Computed values

Ti₂HfTe₆ (P3̄1m, no. 162), (0001) plane strained biaxially by +1.2% by rev-vdW-DF2 (remark: doubtful: the average over energy may be far from the value at the Fermi level itself, and can even change the other way) → electronic density of states near the Fermi level (within about 0.2 eV) 0.483 states/eV per atom
Fe2ZnSi (P4/mmm) by PBEsol+SOC → electronic density of states near the Fermi level (within about 0.2 eV) 0.894 states/eV per atom, maximum local spin moment 0.710 μB, maximum absolute local orbital moment 0.032 μB
ZnSr₄ (I4/mmm, no. 139), (100) plane strained biaxially by +1.2% by HSE06 → electronic density of states near the Fermi level (within about 0.2 eV) 1.028 states/eV per atom, strain energy per atom 1.404 meV per atom, mean biaxial stress (tension positive) 0.380 GPa
Sc4Sb2PSe (P4/mmm) by LDA (VWN) → electronic density of states near the Fermi level (within about 0.2 eV) 0.295 states/eV per atom